Compound & Space group & Method & Reflectance trough wavelength [nm] & Reflectance at the local minimum of the reflection spectrum [%] \\
\hline
Fe2AuAl3 & P4/mmm & r2SCAN & 480 & 41 \\